Compound & Symmetry & Case & Method & Remark & Result \\
\hline
rhombohedral ZnAlAsSe & R3m, no. 160 & - & HSEsol & - & theoretical E_gap 2.29 eV \\
orthorhombic manganese monotelluride (MnTe) & Cmc21, no. 36 & biaxially strained by +1.2% in the (100) plane & AM05+U & - & net magnetization 0.00 Bohr magnetons per atom \\
cubic HfMoV4 & F-43m, no. 216 & - & PET-OMat-S (machine-learned potential) & - & formation energy -0.03 eV/atom \\
orthorhombic CdZn2S2Se & C222, no. 21 & biaxially strained by +1.5% in the (001) plane & Stillinger-Weber (force field) & doubtful: it relaxed to a cell whose proportions differ from the given one's by over 8%; without LO-TO splitting & highest Γ-point phonon frequency 384 cm⁻¹ \\
cubic YTiPdCu & F-43m, no. 216 & - & WC & - & near-Fermi-level density of states (DOS, window half-width ≈ 0.2 eV) 1.295 states/eV per atom; mean magnitude of the group velocity on the Fermi surface 2.566 10⁵ m/s; spin polarisation of the electronic states near the Fermi level 35.17 %; maximum atom-resolved spin moment 0.659 μB \\
tetragonal Mg3TaPd4 & P4/mmm, no. 123 & - & HSE06 & - & theoretical E_gap 0.00 eV \\
tetragonal Nb4WCr & P4/mmm, no. 123 & - & LAK & - & near-Fermi-level density of states (DOS, window half-width ≈ 0.2 eV) 1.066 states/eV per atom \\
orthorhombic Li2GeSe3 & Imm2, no. 44 & - & GGA-PBEsol & - & theoretical minimum direct band gap 0.671 eV \\
SiP & P-3m1 & +1% biaxial strain in the (0001) plane, other dimensions held & rev-vdW-DF2 & - & strain energy E_s 2.470 meV per atom; ⟨σ_∥⟩ (tension positive) 1.964 GPa \\
orthorhombic NaScH4 & Cmcm, no. 63 & - & GGA-PBEsol & - & volume per atom 11.2 Å³ per atom \\
hexagonal ZrWS4 & P-6m2, no. 187 & - & HSE06+D3(BJ) & - & near-Fermi-level density of states (DOS, window half-width ≈ 0.2 eV) 0.227 states/eV per atom; Hill-averaged shear modulus G_H 38.90 GPa; Hill Young's modulus E_H 96.86 GPa; Poisson's ratio (Voigt–Reuss–Hill average) 0.245 \\
rhombohedral ZrNbC & R3m, no. 160 & - & GGA-PBEsol & - & bulk modulus B_0 171 GPa \\